{"compound": "Pt", "space_group": "Cmcm", "method": "LDA (VWN)", "remark": "doubtful: it includes the strain energy of another functional's geometry", "energy relative to the face-centred cubic (fcc) structure [meV/atom]": 63.64}
{"compound": "hcp Sr", "space_group": "P6_3/mmc, no. 194", "method": "sX-LDA", "remark": "doubtful: it includes the strain energy of another functional's geometry", "energy relative to the face-centred cubic (fcc) structure [meV/atom]": 9.29}
{"compound": "hexagonal close-packed Pb", "system": "relaxed from C2/m", "method": "HSE06", "remark": "doubtful: it includes the strain energy of another functional's geometry", "energy relative to the face-centred cubic (fcc) structure [meV/atom]": 22.17}
{"compound": "bcc Rh", "method": "MEAM (force field)", "energy relative to the face-centred cubic (fcc) structure [meV/atom]": 272.8}